DFT results

| Formula | Space group | System | Theory | Strain normal to the (0001) plane [%] |
|---|---|---|---|---|
| Ge2SiN4 | R3m | +0.75% isotropic strain within the (0001) plane | DFT (PBE) | -0.198 |